DFT results

At the PET-OMAD-S+D3(BJ) (machine-learned potential) level, GaB5N6 (P-62m) shows an atomic volume of 9 Å³ per atom.